DFT results

r2SCAN+rVV10 run on amorphous MoO3 with 4.1 OH/nm² (model of the native oxide on Mo), reaction MoCl5 → MoCl4* + Cl* at a full inhibitor layer of bis(dimethylamino)dimethylsilane (bound by SiMe2(NMe2)2 + H* → SiC4H12N* + C2H7N; 2.0 per nm²), 1.46 nm² of surface per supercell (remark: not checked against measurements; a structure isn't fully relaxed; an unconfirmed saddle; one patch of a glass that a learned potential made) finished: activation barrier from the adsorbed state = 0.03 eV
optB88-vdW//r2SCAN+rVV10 run on TiN (100), bare, reaction [C4H7O2]* + MoCl5 → Cl* + [C4H7O2]MoCl4* at a full inhibitor layer of butanoic acid (bound by nPrCOOH → C4H7O2* + ½ H2; 5.6 per nm²), 1.78 nm² of surface per supercell (remark: not checked against measurements; from a constrained structure, not a true saddle; the adsorbed precursor is ionized, so this holds only at about one per cell) finished: activation barrier from the adsorbed state = 3.67 eV
rev-vdW-DF2//r2SCAN+rVV10 run on hydroxylated m-HfO2(-111) (2.3 terminal OH/nm², 2.3 bridging OH/nm²), reaction HfCp(NMe2)3 → Hf(C5H5)(NMe2)2* + NMe2* (HfCp(NMe2)3 = (cyclopentadienyl)tris(dimethylamido)hafnium), 1.31 nm² of surface per supercell (remark: r2SCAN+rVV10 missed its lab check on barriers) finished: activation barrier from the adsorbed state = 0.42 eV, ETS − E(separated reactants) = -0.65 eV
r2SCAN+rVV10 run on hydroxylated monoclinic ZrO2(-111), with 4.5 bridging OH per nm², carrying the product of O-H* + MoO2(acac)2 → O-MoO2(acac)* + Hacac, reaction MoO2(acac)* + H2 → (MoO2(acac)·H2)* (with its H-H bond parted), 1.33 nm² of surface per supercell (remark: not checked against measurements; a lower path may exist) finished: activation barrier from the adsorbed state = 1.81 eV, ETS − E(separated reactants) = 1.62 eV